Within HSE06+D3(BJ), C26H12Te8 (P-1) is found to have a calculated band gap Eg of 1.85 eV. rhombohedral Sc3La5Sb8 (R-3m) was studied in PET-OMAD-S+D3(BJ) (machine-learned potential) (remark: without LO-TO splitting), where its ω_max(Γ) equals 190 cm^-1. monoclinic MnLiI4 (P2/m) was studied in r2SCAN+rVV10, where its calculated band gap Eg equals 0.00 eV. Within PET-MAD-S 1.6 (machine-learned potential), rhombohedral Pd2LaIn (R-3m) is found to have an E_f of -0.84 eV atom⁻¹. trigonal Mn2HfBa3O9 (P3m1) was studied in r2SCAN, where its volume per atom equals 12.6 Å³ per atom. trigonal Mo2ReS3Se3 (P3m1) was studied in rev-vdW-DF2, where its volume per atom equals 18.9 Å³ per atom. Within PBEsol, trigonal IrLiRbF6 (P312) is found to have a calculated band gap Eg of 0.00 eV. cubic Rn (Fm-3m) was studied in r2SCAN+D3(BJ) (remark: doubtful: two programs disagree under rVV10), where its volume per atom equals 66.2 Å³ per atom. Within PET-MAD-S 1.6 (machine-learned potential), triclinic Pb2Rb2KCl8 (P-1) is found to have an E_f of -1.66 eV atom⁻¹. Within rVV10, orthorhombic CH4N2O (Pnma) (remark: doubtful: two programs disagree under rVV10) is found to have a volume per atom of 7.9 Å³ per atom. NiAs-type zirconium monotelluride was studied in r2SCAN, where its E_f equals -0.96 eV atom⁻¹. Within r2SCAN+D3(BJ), rhombohedral SbGaSeTe2 (R3m) is found to have a volume per atom of 28.1 Å³ per atom. tetragonal InAgAuCo (I-4m2) (pressurized to 3 GPa) was studied in PBEsol, where its a-axis length equals 4.521 angstrom, its unit-cell parameter c equals 6.146 angstrom, its theoretical density equals 12.65 g cm⁻³, its average distance from each atom to its closest neighbor equals 2.733 angstrom, its minimum distance from In to its nearest neighbors equals 2.733 angstrom and its maximum distance from In to its first-shell neighbors equals 3.197 angstrom. Within r2SCAN, orthorhombic SnNi5 (Cmmm) is found to have a maximum distance from Ni to its first-shell neighbors of 2.610 angstrom. MgCdBeSnS4 (I-4) was studied in HSE06, where its theoretical density equals 3.582 g cm⁻³, its average distance from each atom to its closest neighbor equals 2.303 angstrom, its a-axis length equals 5.942 angstrom, its unit-cell parameter c equals 10.31 angstrom and its mean distance d_avg of the 4 nearest atoms from the Be site equals 2.121 angstrom. Within HSE06, Mg4Nb2O9 (P3) is found to have a theoretical density of 4.354 g cm⁻³, an average distance from each atom to its closest neighbor of 1.953 angstrom, an a-axis length of 5.151 angstrom and a unit-cell parameter c of 14.17 angstrom.